Relaxed structures from a DFT study of BF3 adsorbed on Ir(100)

They can include metastable forms and reference structures, such as a clean host or a free molecule. Learned potentials proposed many of the starting structures, and made any amorphous part.

A slab (BF3Ir80), relaxed in rev-vdW-DF2 with the first 48 atoms held:
84
Lattice="10.9144 0 0 0 10.9144 0 0 0 25" pbc="T T F"
Ir 0 0 6
Ir 2.729 0 6
Ir 5.457 0 6
Ir 8.186 0 6
Ir 0 2.729 6
Ir 2.729 2.729 6
Ir 5.457 2.729 6
Ir 8.186 2.729 6
Ir 0 5.457 6
Ir 2.729 5.457 6
Ir 5.457 5.457 6
Ir 8.186 5.457 6
Ir 0 8.186 6
Ir 2.729 8.186 6
Ir 5.457 8.186 6
Ir 8.186 8.186 6
Ir 1.364 1.364 7.929
Ir 4.093 1.364 7.929
Ir 6.822 1.364 7.929
Ir 9.55 1.364 7.929
Ir 1.364 4.093 7.929
Ir 4.093 4.093 7.929
Ir 6.822 4.093 7.929
Ir 9.55 4.093 7.929
Ir 1.364 6.822 7.929
Ir 4.093 6.822 7.929
Ir 6.822 6.822 7.929
Ir 9.55 6.822 7.929
Ir 1.364 9.55 7.929
Ir 4.093 9.55 7.929
Ir 6.822 9.55 7.929
Ir 9.55 9.55 7.929
Ir 0 0 9.859
Ir 2.729 0 9.859
Ir 5.457 0 9.859
Ir 8.186 0 9.859
Ir 0 2.729 9.859
Ir 2.729 2.729 9.859
Ir 5.457 2.729 9.859
Ir 8.186 2.729 9.859
Ir 0 5.457 9.859
Ir 2.729 5.457 9.859
Ir 5.457 5.457 9.859
Ir 8.186 5.457 9.859
Ir 0 8.186 9.859
Ir 2.729 8.186 9.859
Ir 5.457 8.186 9.859
Ir 8.186 8.186 9.859
Ir 1.364 1.364 11.82
Ir 4.093 1.364 11.82
Ir 6.822 1.364 11.819
Ir 9.55 1.364 11.82
Ir 1.364 4.093 11.821
Ir 4.092 4.094 11.82
Ir 6.822 4.093 11.82
Ir 9.55 4.093 11.82
Ir 1.364 6.822 11.82
Ir 4.093 6.821 11.821
Ir 6.822 6.822 11.82
Ir 9.55 6.821 11.821
Ir 6.822 9.55 11.82
Ir 1.364 9.55 11.82
Ir 4.093 9.55 11.82
Ir 9.55 9.55 11.82
Ir 0 0 13.64
Ir 2.729 0 13.641
Ir 5.457 0.001 13.64
Ir 8.187 0 13.64
Ir 0 2.729 13.64
Ir 2.729 2.729 13.64
Ir 5.459 2.727 13.639
Ir 8.184 2.728 13.64
Ir 0 5.457 13.64
Ir 2.729 5.457 13.641
Ir 5.457 5.457 13.64
Ir 8.185 5.457 13.641
Ir 0 8.186 13.64
Ir 2.729 8.186 13.64
Ir 5.457 8.186 13.641
Ir 8.186 8.186 13.641
F 6.655 0.493 17.043
B 6.748 1.814 17.04
F 7.938 2.393 17.062
F 5.652 2.555 17.062

A slab (BF3Ir80), relaxed in rev-vdW-DF2 with the first 48 atoms held:
84
Lattice="10.9144 0 0 0 10.9144 0 0 0 25" pbc="T T F"
Ir 0 0 6
Ir 2.729 0 6
Ir 5.457 0 6
Ir 8.186 0 6
Ir 0 2.729 6
Ir 2.729 2.729 6
Ir 5.457 2.729 6
Ir 8.186 2.729 6
Ir 0 5.457 6
Ir 2.729 5.457 6
Ir 5.457 5.457 6
Ir 8.186 5.457 6
Ir 0 8.186 6
Ir 2.729 8.186 6
Ir 5.457 8.186 6
Ir 8.186 8.186 6
Ir 1.364 1.364 7.929
Ir 4.093 1.364 7.929
Ir 6.822 1.364 7.929
Ir 9.55 1.364 7.929
Ir 1.364 4.093 7.929
Ir 4.093 4.093 7.929
Ir 6.822 4.093 7.929
Ir 9.55 4.093 7.929
Ir 1.364 6.822 7.929
Ir 4.093 6.822 7.929
Ir 6.822 6.822 7.929
Ir 9.55 6.822 7.929
Ir 1.364 9.55 7.929
Ir 4.093 9.55 7.929
Ir 6.822 9.55 7.929
Ir 9.55 9.55 7.929
Ir 0 0 9.859
Ir 2.729 0 9.859
Ir 5.457 0 9.859
Ir 8.186 0 9.859
Ir 0 2.729 9.859
Ir 2.729 2.729 9.859
Ir 5.457 2.729 9.859
Ir 8.186 2.729 9.859
Ir 0 5.457 9.859
Ir 2.729 5.457 9.859
Ir 5.457 5.457 9.859
Ir 8.186 5.457 9.859
Ir 0 8.186 9.859
Ir 2.729 8.186 9.859
Ir 5.457 8.186 9.859
Ir 8.186 8.186 9.859
Ir 1.364 1.364 11.82
Ir 4.092 1.365 11.819
Ir 6.822 1.365 11.819
Ir 9.55 1.364 11.82
Ir 1.364 4.093 11.82
Ir 4.093 4.093 11.821
Ir 6.822 4.093 11.82
Ir 9.55 4.093 11.82
Ir 1.365 6.822 11.82
Ir 4.093 6.821 11.82
Ir 6.822 6.821 11.819
Ir 9.55 6.821 11.82
Ir 4.093 9.55 11.82
Ir 1.364 9.55 11.82
Ir 6.822 9.55 11.819
Ir 9.551 9.55 11.82
Ir 0 0 13.64
Ir 2.729 0 13.64
Ir 8.185 0 13.64
Ir 0 2.728 13.64
Ir 2.729 2.728 13.64
Ir 5.457 2.728 13.64
Ir 8.185 2.729 13.64
Ir 0 5.457 13.64
Ir 2.729 5.457 13.64
Ir 5.457 5.457 13.64
Ir 8.186 5.457 13.64
Ir 0 8.186 13.64
Ir 2.729 8.186 13.64
Ir 5.458 8.187 13.64
Ir 8.186 8.185 13.639
Ir 5.459 10.913 13.639
F 5.981 8.527 17.048
B 6.432 9.772 17.042
F 7.734 10.006 17.044
F 5.579 10.784 17.081

A slab (BF3Ir80), relaxed in rev-vdW-DF2 with the first 48 atoms held:
84
Lattice="10.9144 0 0 0 10.9144 0 0 0 25" pbc="T T F"
Ir 0 0 6
Ir 2.729 0 6
Ir 5.457 0 6
Ir 8.186 0 6
Ir 0 2.729 6
Ir 2.729 2.729 6
Ir 5.457 2.729 6
Ir 8.186 2.729 6
Ir 0 5.457 6
Ir 2.729 5.457 6
Ir 5.457 5.457 6
Ir 8.186 5.457 6
Ir 0 8.186 6
Ir 2.729 8.186 6
Ir 5.457 8.186 6
Ir 8.186 8.186 6
Ir 1.364 1.364 7.929
Ir 4.093 1.364 7.929
Ir 6.822 1.364 7.929
Ir 9.55 1.364 7.929
Ir 1.364 4.093 7.929
Ir 4.093 4.093 7.929
Ir 6.822 4.093 7.929
Ir 9.55 4.093 7.929
Ir 1.364 6.822 7.929
Ir 4.093 6.822 7.929
Ir 6.822 6.822 7.929
Ir 9.55 6.822 7.929
Ir 1.364 9.55 7.929
Ir 4.093 9.55 7.929
Ir 6.822 9.55 7.929
Ir 9.55 9.55 7.929
Ir 0 0 9.859
Ir 2.729 0 9.859
Ir 5.457 0 9.859
Ir 8.186 0 9.859
Ir 0 2.729 9.859
Ir 2.729 2.729 9.859
Ir 5.457 2.729 9.859
Ir 8.186 2.729 9.859
Ir 0 5.457 9.859
Ir 2.729 5.457 9.859
Ir 5.457 5.457 9.859
Ir 8.186 5.457 9.859
Ir 0 8.186 9.859
Ir 2.729 8.186 9.859
Ir 5.457 8.186 9.859
Ir 8.186 8.186 9.859
Ir 1.364 1.364 11.821
Ir 4.093 1.364 11.821
Ir 6.822 1.364 11.821
Ir 9.55 1.364 11.821
Ir 1.364 4.093 11.82
Ir 4.093 4.093 11.821
Ir 6.822 4.093 11.821
Ir 9.55 4.092 11.82
Ir 1.365 6.821 11.82
Ir 4.093 6.822 11.82
Ir 6.821 6.821 11.82
Ir 9.55 6.821 11.819
Ir 1.365 9.551 11.82
Ir 4.093 9.55 11.821
Ir 6.821 9.551 11.82
Ir 9.55 9.55 11.82
Ir 0 0 13.641
Ir 2.728 0 13.641
Ir 5.457 0 13.641
Ir 8.186 0 13.641
Ir 0 2.729 13.641
Ir 2.728 2.729 13.64
Ir 5.457 2.729 13.64
Ir 8.186 2.729 13.641
Ir 0.001 5.457 13.64
Ir 2.729 5.457 13.641
Ir 5.457 5.457 13.641
Ir 8.185 5.458 13.64
Ir 2.728 8.186 13.64
Ir 5.457 8.186 13.64
Ir 8.188 8.185 13.639
Ir 10.913 8.185 13.64
F 9.477 6.001 17.042
B 9.506 7.324 17.038
F 8.375 8.012 17.063
F 10.667 7.96 17.058

A slab (BF3Ir80), relaxed in rev-vdW-DF2 with the first 48 atoms held:
84
Lattice="10.9144 0 0 0 10.9144 0 0 0 25" pbc="T T F"
Ir 0 0 6
Ir 2.729 0 6
Ir 5.457 0 6
Ir 8.186 0 6
Ir 0 2.729 6
Ir 2.729 2.729 6
Ir 5.457 2.729 6
Ir 8.186 2.729 6
Ir 0 5.457 6
Ir 2.729 5.457 6
Ir 5.457 5.457 6
Ir 8.186 5.457 6
Ir 0 8.186 6
Ir 2.729 8.186 6
Ir 5.457 8.186 6
Ir 8.186 8.186 6
Ir 1.364 1.364 7.929
Ir 4.093 1.364 7.929
Ir 6.822 1.364 7.929
Ir 9.55 1.364 7.929
Ir 1.364 4.093 7.929
Ir 4.093 4.093 7.929
Ir 6.822 4.093 7.929
Ir 9.55 4.093 7.929
Ir 1.364 6.822 7.929
Ir 4.093 6.822 7.929
Ir 6.822 6.822 7.929
Ir 9.55 6.822 7.929
Ir 1.364 9.55 7.929
Ir 4.093 9.55 7.929
Ir 6.822 9.55 7.929
Ir 9.55 9.55 7.929
Ir 0 0 9.859
Ir 2.729 0 9.859
Ir 5.457 0 9.859
Ir 8.186 0 9.859
Ir 0 2.729 9.859
Ir 2.729 2.729 9.859
Ir 5.457 2.729 9.859
Ir 8.186 2.729 9.859
Ir 0 5.457 9.859
Ir 2.729 5.457 9.859
Ir 5.457 5.457 9.859
Ir 8.186 5.457 9.859
Ir 0 8.186 9.859
Ir 2.729 8.186 9.859
Ir 5.457 8.186 9.859
Ir 8.186 8.186 9.859
Ir 1.365 1.365 11.82
Ir 4.093 1.364 11.821
Ir 6.821 1.365 11.82
Ir 9.55 1.365 11.82
Ir 1.364 4.093 11.821
Ir 4.093 4.093 11.821
Ir 6.822 4.093 11.821
Ir 9.55 4.093 11.821
Ir 1.364 6.822 11.821
Ir 4.093 6.822 11.821
Ir 6.821 6.821 11.82
Ir 9.55 6.821 11.82
Ir 1.365 9.55 11.82
Ir 9.55 9.55 11.819
Ir 4.093 9.55 11.821
Ir 6.821 9.55 11.82
Ir 2.728 0 13.64
Ir 5.457 0 13.641
Ir 8.187 -0.001 13.64
Ir 0 2.728 13.641
Ir 2.728 2.728 13.641
Ir 5.457 2.728 13.641
Ir 8.186 2.729 13.641
Ir 0 5.457 13.641
Ir 2.728 5.457 13.64
Ir 5.457 5.457 13.64
Ir 8.186 5.457 13.641
Ir 0 8.187 13.64
Ir 2.729 8.186 13.641
Ir 5.457 8.186 13.641
Ir 8.185 8.186 13.64
Ir 10.913 10.913 13.639
F 9.895 8.636 17.04
B 9.718 9.948 17.04
F 8.494 10.45 17.056
F 10.766 10.757 17.073

A slab (BF3Ir80), relaxed in rev-vdW-DF2 with the first 48 atoms held:
84
Lattice="10.9144 0 0 0 10.9144 0 0 0 25" pbc="T T F"
Ir 0 0 6
Ir 2.729 0 6
Ir 5.457 0 6
Ir 8.186 0 6
Ir 0 2.729 6
Ir 2.729 2.729 6
Ir 5.457 2.729 6
Ir 8.186 2.729 6
Ir 0 5.457 6
Ir 2.729 5.457 6
Ir 5.457 5.457 6
Ir 8.186 5.457 6
Ir 0 8.186 6
Ir 2.729 8.186 6
Ir 5.457 8.186 6
Ir 8.186 8.186 6
Ir 1.364 1.364 7.929
Ir 4.093 1.364 7.929
Ir 6.822 1.364 7.929
Ir 9.55 1.364 7.929
Ir 1.364 4.093 7.929
Ir 4.093 4.093 7.929
Ir 6.822 4.093 7.929
Ir 9.55 4.093 7.929
Ir 1.364 6.822 7.929
Ir 4.093 6.822 7.929
Ir 6.822 6.822 7.929
Ir 9.55 6.822 7.929
Ir 1.364 9.55 7.929
Ir 4.093 9.55 7.929
Ir 6.822 9.55 7.929
Ir 9.55 9.55 7.929
Ir 0 0 9.859
Ir 2.729 0 9.859
Ir 5.457 0 9.859
Ir 8.186 0 9.859
Ir 0 2.729 9.859
Ir 2.729 2.729 9.859
Ir 5.457 2.729 9.859
Ir 8.186 2.729 9.859
Ir 0 5.457 9.859
Ir 2.729 5.457 9.859
Ir 5.457 5.457 9.859
Ir 8.186 5.457 9.859
Ir 0 8.186 9.859
Ir 2.729 8.186 9.859
Ir 5.457 8.186 9.859
Ir 8.186 8.186 9.859
Ir 1.364 1.364 11.821
Ir 4.093 1.364 11.82
Ir 6.822 1.365 11.821
Ir 9.55 1.364 11.82
Ir 1.364 4.092 11.82
Ir 4.093 4.093 11.82
Ir 6.822 4.093 11.82
Ir 9.55 4.093 11.821
Ir 1.364 6.822 11.82
Ir 4.093 6.822 11.819
Ir 6.822 6.822 11.82
Ir 9.55 6.821 11.82
Ir 1.364 9.55 11.82
Ir 4.093 9.551 11.82
Ir 6.822 9.55 11.82
Ir 9.55 9.55 11.821
Ir 0 0 13.64
Ir 2.729 0 13.641
Ir 5.457 0 13.641
Ir 8.186 0 13.64
Ir 0 2.729 13.641
Ir 2.729 2.729 13.64
Ir 5.457 2.729 13.641
Ir 8.186 2.729 13.641
Ir 0 5.457 13.64
Ir 2.73 5.458 13.64
Ir 5.456 5.458 13.64
Ir 8.186 5.457 13.64
Ir 0 8.185 13.641
Ir 2.728 8.185 13.64
Ir 5.458 8.186 13.639
Ir 8.186 8.186 13.641
B 4.014 6.437 17.037
F 3.847 7.75 17.036
F 2.96 5.636 17.062
F 5.234 5.924 17.06
